First-principles data

- Pd5SnSe2, Mn substituting for Pd (10-fold site) in a sheet, 1 in 20: HISS (remark: doubtful) work function Φ 5.43 eV
- indium orthophosphate (InPO4) (space group I4_1/amd), neutral O vacancy (V_O), 36-atom cell: LDA theoretical largest eigenvalue gap in the neighborhood of the Fermi level 2.069 eV, theoretical HOMO-LUMO energy gap ΔEHL 2.069 eV [measured: undoped InPO4 (orthorhombic, Cmcm): band gap = 4.5 eV]
- hexagonal YGaO3 (space group P6_3cm), Mn substitutional on Ga (Mn_Ga), 1 in 6: PBEsol total spin magnetic moment of the cell 4 μB, max. atomic spin moment ms 3.231 μB
- RbMgIrCl6 (space group P312): SevenNet-l3i5 (machine-learned potential) atomic volume 28.7 Å3/atom
- Hf3TaS2Se6 (space group P2/m): rev-vdW-DF2 (remark: doubtful: it includes the strain energy of another functional's geometry) enthalpy of formation -1.31 eV per atom
- KNaSmNbO5 (space group P4/nmm): PBEsol atomic volume 14.6 Å3/atom
- ordered Mg0.4Cd0.4Zn0.2Te (space group I-4m2), In substitutional on Cd (In_Cd), 10% In: SOGGA11-X (remark: doubtful: the k-mesh, or the interpolation on it, may be too coarse) theoretical largest eigenvalue gap in the neighborhood of the Fermi level 2.022 eV, total spin magnetic moment of the cell 1 μB, max. atomic spin moment ms 0.233 μB
- PtTe(101) (space group P4_2/mmc), 10.2 Å film: mBEEF (remark: doubtful) electronic density of states near the Fermi level (within about 0.2 eV) 0.139 states/eV per atom
- BaIn2Te4 (space group P4/nbm): r2SCAN+D4 atomic volume 37.9 Å3/atom
- W2C (space group P-31m), Sc substituting for W, 1 in 18: r2SCAN electronic density of states near the Fermi level (within about 0.4 eV) 0.475 states/eV per atom
- YbGa2Al2 (space group I4/mmm), neutral Al-on-Yb antisite, 25-atom cell, from the pure elements: HSE06 (remark: doubtful: it includes the strain energy of another functional's geometry) ΔEf 2.77 eV
- IrRh2Zn(100) (space group I4/mmm), 5.7 Å film: r2SCAN average nearest-neighbor distance 2.622 Å, separation of the film's two opposite outermost atomic planes 3.850 Å, shortest interatomic contact 2.603 Å
- SnSi10C (space group Pm), Ga substituting for Si (site 10 of 10), 1 in 40: r2SCAN lattice parameter a 6.633 Å, b lattice parameter 3.739 Å, lattice constant c 9.320 Å, avg. dopant–NN distance (4 neighbors) 2.349 Å, atomic volume change ΔΩ/Ω0 0.091 %
- Ni2Cu(001) (space group C2/c), 6.1 Å film: r2SCAN net magnetic moment μ 0.46 Bohr magnetons per atom
- ordered InP0.6As0.4 (space group C2/m), Sn substitutional on P (Sn_P) (site 2 of 2), 1 in 9: HISS electronic density of states near the Fermi level (within about 0.4 eV) 0.360 states/eV per atom
- Pd2NiSb6(10-10) (space group P-31m), 5.7 Å film: PBEsol work function Φ 4.46 eV
- Ta3Ge2(100) (space group P4/mbm), 13.6 Å film: optPBE-vdW work function Φ 4.57 eV
- Ti2TaMn3(110) (space group P4/mmm), 4.2 Å film: PBEsol electronic density of states near the Fermi level (within about 0.2 eV) 1.410 states/eV per atom
- CaIrGaAl (space group C2/m), (001) surface, 7.1 Å film: PBEsol theoretical bandgap energy 0.00 eV
- RbAlSbH (space group R3m), neutral H vacancy (V_H), 32-atom cell: r2SCAN+D3(BJ)-ATM total spin magnetic moment of the cell 1 μB, max. atomic spin moment ms 0.213 μB
- SrCa2ZnN (space group Pmmm), K substituting for Sr, 1 in 6: r2SCAN+D3(BJ) electronic density of states near the Fermi level (within about 0.4 eV) 0.642 states/eV per atom
- Cs4RuO4(010) (space group C2/m), 13.2 Å film: HSE06 valence band maximum below the vacuum level 3.72 eV
- In6P3AsSb2 (space group Pm), neutral In vacancy (V_In) (site 4 of 6), 24-atom cell: GAM (remark: doubtful) total spin magnetic moment of the cell 0.044 μB, max. atomic spin moment ms 0.009 μB
- TaMo(110) (space group I4/mmm), 11.2 Å film: HSE06 work function Φ 4.00 eV